Simulation summary

* diamond cubic Si (space group Fd-3m), Se on Si's site next to Sn on Si's site, charge +1, spin 1/2, about C3v symmetry, nucleus: Se with 3 Si at 2.51 Å and 1 Sn at 2.71 Å, part of the defect, 2.51 Å from the atom with the most spin: r²SCAN on HSE06 geometries (remark: probably depends on the cell's size; the isotropic part lacks core polarization; in a test radical the isotropic part was over 25% off the all-electron value) selenium-77 isotropic hfcc 1538 MHz, axial part b of the ⁷⁷Se hyperfine interaction (A∥ = a$_{iso}$ + 2b) 9.37 MHz
* gas-phase oxidative addition NbHCp2 + SiH2Cl2 → NbH2(SiHCl2)Cp2: ωB97M-V//ωB97X-D3(BJ) (remark: this method missed its lab check on transition metals' reaction enthalpies) enthalpy change of the reaction at 298 K -158.5 kJ/mol, ΔG$_r$ at 1 bar and 100 °C -83.2 kJ/mol, ΔG$_r$ at 1 bar and 200 °C -62.9 kJ/mol, ΔG$_r$ at 1 bar and 300 °C -42.6 kJ/mol, ΔG$_r$ at 1 bar and 400 °C -22.5 kJ/mol
* zinc-blende GaP (space group F-43m), S on P's site next to a vacancy of Ga, in its lowest form at each charge: DD-r²SCAN (remark: not checked against measurements) lowest principal value of the force dipole tensor at defect charge q = -2, Fermi level at the top of the valence band (positive when it dilates the crystal) -6.4 eV, intermediate principal component of the defect elastic dipole in charge state -2, Fermi energy at the valence-band maximum, positive for a defect that expands the host -6.4 eV, highest principal component of the elastic dipole tensor, P$_{max}$ (charge state -2, Fermi level at the valence band maximum, positive for expansion of the host) -5.8 eV
* a-In–Ga–Zn–O with cation ratio In:Ga:Zn = 3:1:1, O atom (neighbours Ga at 2.09 Å (which has 5 O), In at 2.18 Å (5 O), In at 2.18 Å (6 O), Zn at 2.29 Å (4 O), In at 2.29 Å (6 O)), quenched sample no. 7, free of defects, convolved with a 1 eV broadening function, energies calibrated on the observed peak of ZnO: r²SCAN with a full core hole (remark: not checked against measurements; a learned potential made the glass) O K-edge XAS peak cross-section (1st of 4 peaks) 1.12 Mb, O K-edge absorption cross section at the 2nd of 4 peaks 0.72 Mb, σ$_{abs}$ at the 3rd of 4 O K-edge peaks 0.61 Mb, O K-edge XAS peak cross-section (peak 4 of 4) 0.49 Mb
* hexagonal Ru (space group P6$_3$/mmc), interstitial N paired with Mn substituting for Ru, 96-site cell, 1.78 Å separation, no common host neighbours, N with 3 Ru neighbours: r²SCAN change in relaxation volume upon pair formation 0.5 Å3, max. displacement of a matrix atom 0.27 Å, Mn Bader charge 0.79 e, shortest Mn-Ru interatomic distance 2.53 Å, offset Δr(Mn) from the lattice site 0.24 Å, N Bader charge -1.03 e
* complex of hydrogen with silicon-site boron close to where Si$_4$O$_5$N$_2$ meets (001)-oriented Si, 7.7 angstroms inside the silicon from interface 1: HISS (remark: one site in one model; shallow levels aren't counted) q for all E$_F$ within the Si band gap 0.00 e
* Si$_{0.5}$Ge$_{0.5}$(100) with all dimers as OH–Si–Ge–H, alternating in orientation along the row, Si atom (in Cl5Si2; bonded to 3 Cl and Si) of the adsorbed product of the step O-H* + Si2Cl6 → O-Si(SiCl3)Cl2* + HCl (SiCl3 = trichlorosilyl), surface coverage 0.82 nm⁻²: r²SCAN+rVV10 (remark: one random arrangement of the alloy; the product may have lower forms) minimum Si–Cl bond length 2.03 Å, d$_{max}$(Si–Cl) 2.05 Å, Si-Si bond distance 2.32 Å, height above the topmost non-hydrogen atom of the adsorbate-free surface 2.7 Å
* W (space group Im-3m), ordered alloy with Ag on 1 of 16 W sites, neutral W15Ag cell of symmetry Pm-3m, in tension along [100], other stresses relaxed: r²SCAN transverse strain perpendicular to the loading direction and to [010] at 1% tensile strain -0.3 %, transverse strain perpendicular to the loading direction and to [010] at 2.5% tensile strain -0.7 %, transverse strain perpendicular to the loading direction and to [010] at 5% tensile strain -1.5 %, transverse strain perpendicular to the loading direction and to [010] at 7.5% tensile strain -2.2 %, transverse strain perpendicular to the loading direction and to [010] at 10% tensile strain -3.1 %, transverse strain perpendicular to the loading direction and to [010] at 12.5% tensile strain -4.0 %
* dangling bond on a silicon atom with two Si and one O nearest neighbors, in the vicinity of the HfO$_2$/Si(001) interface, 0.6 Å into the Si from interface 2, the lower (001) face of Si against HfO2, total charge 0, reaction: Si• + HCl → Si-Cl + H: HSE (remark: one path at one site in one model; the released atom ends up bonded, not free; not checked against measurements) formation energy of the final state from the neutral dangling bond and gas-phase HCl -0.02 eV
* initially bare TiN(100), then modified (added H: 5.6 per nm²), recoil ejection of NH2 from the surface, kick along the outward normal to the group NH2 as a whole, which has 2 N-Ti bonds to the surface and whose N lies 0.71 Å below the highest atom, 0.71 nm² cell at 0 K: r²SCAN molecular dynamics (remark: not checked against measurements) estimated outward kinetic energy of the ejected NH$_2$ after a recoil of 4.055 eV 0.13 eV, estimated outward kinetic energy of the ejected NH$_2$ after a recoil of 5.963 eV 2.01 eV
* cubic MgO (space group Fm$\bar{3}$m), O$_{i}$, overall spin moment 1 μB when the defect charge is +1, 0 μB when it is 0: DD-r²SCAN (remark: such values missed their lab check) lattice relaxation energy in charge state +1, starting from the relaxed structure of charge state 0 1.37 eV, Huang–Rhys factor for lattice relaxation after the charge-state change 0 → +1, evaluated in charge state +1 27, energy of the effective phonon mode at charge +1, 1D configuration coordinate for the +1/0 transition 42 meV, lattice relaxation energy in charge state 0, starting from the relaxed structure of charge state +1 1.79 eV, Huang–Rhys factor for lattice relaxation after the charge-state change +1 → 0, evaluated in charge state 0 24, energy of the effective phonon mode at charge 0, 1D configuration coordinate for the +1/0 transition 70 meV
* non-crystalline In-Zn oxide of metal composition In:Zn = 1:3, O atom (bonded to 1 In and 3 Zn; 3.53 Å from the defect) at interstitial H (charge -1; as H on metal; nearest metals Zn at 1.6 Å, In at 1.9 Å, Zn at 2.7 Å, Zn at 3.0 Å and Zn at 3.1 Å): HSE06 on r²SCAN geometries (remark: such values missed their lab check; a learned potential made the glass; usually not the lowest form at this charge) ¹⁷O quadrupole coupling constant (C_Q) -2.10 MHz
* reaction [Pt(C$_2$H$_8$N$_2$)(H$_2$O)$_2$]²⁺ ⇌ [Pt(C$_2$H$_8$N$_2$)(OH)(H$_2$O)]⁺ + H⁺ in aqueous solution, ligand, in any protonation state: ethylenediamine: ωB97M-V/C-PCM//B3LYP-D4 with no outer waters and a literature proton hydration energy (remark: the same calculation in ωB97M-V/SMD missed its lab check) pKa (25 °C) -0.7
* amorphous In-Zn oxide (In:Zn = 2:1), In atom (bonded to 6 O at 2.10 to 2.32 Å), defect-free, quenched sample 7: HSE06 on r²SCAN geometries (remark: such values missed their lab check, which had only other elements; a learned potential made the glass; the sign means little, as η is near 1) quadrupole coupling constant C_Q of ¹¹⁵In -169 MHz
* amorphous In-Ga-Zn oxide (In:Ga:Zn = 3:2:1), O atom (of a hydroxyl; neighbours Ga at 1.92 Å (which has 4 O), In at 2.17 Å (6 O), In at 2.46 Å (6 O); H at 0.998 Å; 1.0 Å from the defect) at interstitial H (charge +1; as a hydroxyl; nearest metals Ga at 2.5 Å, In at 2.6 Å, Ga at 2.6 Å, In at 2.7 Å and In at 2.8 Å), 1 eV broadening, energy scale calibrated to ZnO's measured peak: r²SCAN with half a core hole (remark: not checked against measurements; a learned potential made the glass) O K-edge XAS peak cross-section (1st of 2 peaks) 0.77 Mb, O K-edge absorption cross section at the 2nd of 2 peaks 2.05 Mb
* Zn$_2$SnO$_4$ (P$_{4122}$) doped with Ce on 6.25% of the Sn sites (7.7×10²⁰ cm⁻³), neutral dopants in a periodic supercell, undoped r2SCAN lattice parameters, without SOC: TASK on r²SCAN geometries (remark: not checked against measurements) number of free carriers per dopant atom in the host bands 0.00
* non-crystalline In-Ga oxide of metal composition In:Ga = 1:1, Ga atom (bonded to 5 O; 3.80 Å from the defect) at interstitial H (charge -1; as H on metal; nearest metals Ga at 1.5 Å, Ga at 1.7 Å, Ga at 2.9 Å, In at 3.0 Å and In at 3.3 Å): LAK on r²SCAN geometries (remark: such values missed their lab check; a learned potential made the glass; usually not the lowest form at this charge) gallium-71 quadrupolar coupling C_Q -15.1 MHz
* ZnO(10$\bar{1}$0) (wurtzite), hydroxylated, with 3.0 terminal OH/nm², 3.0 bridging OH/nm² and 3.0 H$_2$O/nm², surface O atom (bonded to H, and to Mo of the adsorbate; donating an H bond to O; 2.3 Å above the adsorbate-free surface's top heavy atom) beside reacted MoO2Cl2 (split into ClHMoO3 (with OH from the slab, with no bond to the surface) and Cl (on Zn)), surface coverage 0.75 nm⁻²: r²SCAN ΔSCF on r²SCAN+rVV10 geometries (remark: its lab check passed, but had no case like this; other products may be lower; less sure, as electrons probably drifted into a level that the hole pulls down) binding energy E$_b$ of the oxygen 1s level with respect to the vacuum level of the surface without adsorbates (calibrated to one measured line) 536.71 eV, oxygen 1s core-electron binding energy shift (ΔCEBE) from the same level in the substrate 1.76 eV, final-state relaxation term in BE(O 1s) − BE(substrate O 1s) 0.91 eV
* amorphous In-Ga-Zn oxide (In:Ga:Zn = 10:1:1), Zn atom (bonded to 4 O; 2.88 Å from the defect) at interstitial H (charge -1; as H on metal; nearest metals In at 1.8 Å, In at 2.8 Å, Zn at 2.9 Å, Ga at 3.2 Å and In at 3.2 Å): HSE06 on r²SCAN geometries (remark: such values missed their lab check; a learned potential made the glass; usually not the lowest form at this charge; includes a lasting rearrangement of the glass) zinc-67 quadrupolar coupling C_Q -28.3 MHz
* gas-phase ligand-exchange TS for TiBr$_4$ + Ga(CH$_3$)$_3$ → Ti(CH$_3$)Br$_3$ + Ga(CH$_3$)$_2$Br, elementary reaction 2 of 2 in the spin-singlet route: ωB97X-D3(BJ) titanium–bromine distance for the bond that the reaction cleaves 2.73 Å, Mayer bond order of the reaction's scissile Ti–Br bond 0.49, gallium–carbon distance for the bond that the reaction cleaves 2.65 Å, Mayer bond order of the reaction's scissile Ga–C bond 0.14, d(Ti–C) for the bond formed by the reaction 2.11 Å, Mayer bond order of the Ti–C bond formed in the reaction 1.06
* amorphous indium tin zinc oxide (In:Sn:Zn = 4:1:1 in atomic ratio) with interstitial hydrogen: r²SCAN (remark: a learned potential made the glass; not checked against measurements; the RPA puts such levels lower in energy) RMS deviation of the transition level E(+1/-1) from its site average (only the hydride considered at q = -1) 0.21 eV
* oxygen vacancy (V_O) close to the interface of SnO(001) with amorphous Al$_2$O$_3$, 2.7 Å from interface 1 on the SnO side: TASK (remark: one site in one model; shallow levels aren't counted; includes a wider rearrangement of the stack; a lower state of another sort isn't counted) charge state stable throughout the band gap of SnO 2 e
* free-standing (100) slab of polar orthorhombic (Pca21) Hf$_{0.5}$Zr$_{0.5}$O$_2$ with 6 cation layers, adsorbate-free, polar along c, Hf and Zr ordered in alternate layers: HSE06 on r²SCAN+rVV10 geometries (remark: not checked against measurements; it may have no barrier to the lower form; only metastable) surface energy γ (mean of both faces) 1.4 J/m^2, energy above the bulk monoclinic (P21/c) polymorph 450.8 meV per cation, vacuum level offset ΔE$_{vac}$ (positive polar face minus negative polar face) -0.20 eV
* a regular Ge-Ge bond with added NH near the interface of nitrided GeO2 on Ge(001), 1.1 Å into the Ge from interface 2: HSE (remark: one site in one model; a lower structure may be missing; the defect moves or rebonds away from this site; not checked against measurements) NH binding energy (positive = bound) vs. the free radical, charge state 0 before and after 3.47 eV, binding energy of NH (positive for bound) referenced to the free NH radical, E$_F$ at the valence-band maximum of Ge 3.47 eV, E$_b$ relative to an isolated NH radical (positive if bound), E$_F$ at midgap of Ge 3.47 eV, binding energy (positive if bound) relative to a free NH radical, Fermi level at the CBM of Ge 3.47 eV
* low quartz (SiO$_2$), Mg$_{Si}$-Mg$_{Si}$, charge -1, spin 1/2, about C1 symmetry, nucleus: O with 1 O at 1.32 Å and 1 Mg at 2.25 Å, part of the defect and with the most spin: r²SCAN on HSE06 geometries (remark: in a test radical the isotropic part was over 25% off the all-electron value) isotropic ¹⁷O HFCC -87.8 MHz, anisotropic ¹⁷O hyperfine coupling constant b (A∥ = a + 2b) -116 MHz
* wurtzite AlN (space group P6$_3$mc), Hf$_{Al}$-Zr$_{Al}$, charge +1, spin 1/2, about C1 symmetry, nucleus: Al with 4 N at 1.87 to 1.91 Å, 3.09 Å from the atom with the most spin: r²SCAN on HSE06 geometries (remark: the isotropic part lacks core polarization) isotropic component of the aluminum-27 hyperfine interaction -5.64 MHz, ²⁷Al dipolar hyperfine coupling b (A$_∥$ = a$_{iso}$ + 2b) 3.43 MHz
* a-In–Ga–Zn–O with cation ratio In:Ga:Zn = 1:3:2, Ga atom (bonded to 4 O; 2.93 Å from the defect) at interstitial H (charge -1; as a hydroxyl; nearest metals Zn at 2.4 Å, Ga at 2.4 Å, In at 2.7 Å, Zn at 2.8 Å and Zn at 2.8 Å): r²SCAN (remark: not checked against measurements; a learned potential made the glass; metals trap two of the electrons, and in HSE06 such forms are almost never as stable as charge +1; without the cell's charged background, about 0.2 eV higher per unit of positive charge; with the core hole its sign may differ) initial-state chemical shift of the Ga 1s binding energy from its mean in the defect-free film 0.09 eV, initial-state contribution to the Ga 1s binding energy shift, referenced to the same atom with no defect present -0.14 eV
* NH$_2$N on Ir(100): optB88-vdW//rev-vdW-DF2 (remark: the same calculation in rev-vdW-DF2 missed its lab check) energy of formation from NH$_3$(g) and H$_2$(g) 0.72 eV
* monoclinic HfO$_2$, Hg$_{Hf}$, charge -3, spin 1/2, about C1 symmetry, nucleus: O with 2 Hf at 1.93 to 2.01 Å and 1 Hg at 2.28 Å, 2.28 Å from the atom with the most spin: r²SCAN on HSE06 geometries (remark: this charge is never the stable one) e²qQ/h for ¹⁷O -0.53 MHz, N↑ − N↓ in the atom's Voronoi cell 0.058 electrons
* CH$_3$ on PF$_3$-precovered Rh(111) (3.0 PF$_3$/nm²), lateral cell area: 1.01 nm²: rev-vdW-DF2 net QTAIM charge on the adsorbate -0.16 e, work function shift upon adsorption -0.23 eV, highest-frequency harmonic mode of the adsorbate 2809 cm-1
* cubic Ge (space group Fd$\bar{3}$m), silver replacing germanium at the Shockley partial of 90° character, Burgers vector 1/6⟨112⟩, line along ⟨110⟩, glide plane (111), core structure: glide set, with the double-period reconstruction, one defect per 16.1 Å of line: HSE06 on r²SCAN geometries (remark: not checked against measurements; an electronic state is unsure) stable q (core site, E$_F$ − E$_V$ = E$_g$/2) -1 e, thermodynamically stable defect charge state in bulk, midgap Fermi level -1 e, bulk defect level (+1/0) above E$_v$ 0.10 eV, bulk defect level (0/-1) above E$_v$ 0.21 eV, bulk defect level (-1/-2) above E$_v$ 0.53 eV, bulk defect level (-2/-3) above E$_v$ 0.71 eV
* first transition state in the aqueous cleavage of the Si-N bond of Si(NH2)(OH)2-N(SiH3)2 (a cluster model of silicon nitride) by two HF, 3 further explicit waters, etchant at 1 mol/L, its parts already together, associative path; at this point: Si-F forms: ωB97M-V/SMD//B3LYP-D4 Wiberg bond order (WBO) of the silicon–nitrogen bond to the leaving group 0.75, intrinsic atomic orbital partial charge on the central silicon atom 1.85 e, intrinsic atomic orbital (IAO) charge of the departing nitrogen -1.34 e, WBI of the forming Si–F bond 0.15